Computed values

At the PBEsol level, GeSi5 [I-4m2] shows a volume of 20.5 Å³ per atom.
According to r²SCAN, Y$_2$PdSn [Amm2, orthorhombic] has a phonon-limited resistivity at 300 K of 51.5 μΩ cm.